RPBE on rescaled r²SCAN geometries run on TiSi2 (space group Fddd), free-standing (010) nanofilm (thickness 0.62 nm), shortest axis: a, longest axis: c, atomic layers: 9, termination: Si on both faces (cut 0.72 Å above the next Ti layer), top-face adsorbate: ordered O, coverage: 4.9 atoms/nm² (remark: not checked against measurements) finished: surface binding energy per adsorbed O atom with respect to ½ O2 (negative if favourable, not ZPE-corrected) = -3.62 eV